Computed values

ωB97X-D3(BJ) predicts that the gas-phase formation of Sn(CH3)3(PH2) and CH4 from Sn(CH3)4 and PH3 by protonolysis has a Sn–C interatomic distance for the bond that reacts in the first reactant of 2.14 Å, a Sn-C Mayer BO (reacting bond, reactant 1) of 1.02, a Hirshfeld stockholder charge of the first reactant's tin atom of 0.52 e, a second reactant's reacting H–P bond length of 1.42 Å and a Mayer bond order of the reacting H-P bond in the second reactant of 0.98. ωB97X-D3(BJ) gives the gas-phase silylation Sn(CH3)4 + Si2H6 → Sn(SiH3)(CH3)3 + SiH3CH3 a Sn–C interatomic distance for the bond that reacts in the first reactant of 2.14 Å, a Sn-C Mayer BO (reacting bond, reactant 1) of 1.02, a Hirshfeld stockholder charge of the first reactant's tin atom of 0.52 e, a Si-Si bond length (reacting bond, second reactant) of 2.33 Å, a Si-Si Mayer bond order (reacting bond, second reactant) of 0.95 and a Hirshfeld atomic charge of Si at the reaction center in reactant 2 of 0.2 e.